Calculated properties

With RPBE ΔSCF on r2SCAN+rVV10 geometries, we obtain for a surface Ir atom (bonded to 9 Ir, and to N of the adsorbate; 1.1 Å below the adsorbate-free surface's top heavy atom) beside reacted SiMe3(NMe2) (split into C4H12NSi (on Ir and O) and CH3 (on O)) on Ir(111) with one fcc-bound O atom per four top-layer Ir atoms (2×2 periodicity) (surface concentration Γ = 0.98 nm⁻²) (remark: its lab check passed, but had no case like this; other products may be lower) a core-level Ir 4f7/2 binding energy (from the Fermi level, calibrated to one measured line) of 60.39 eV and a core-level Ir 4f7/2 binding-energy shift (relative to the substrate's own line) of -0.42 eV.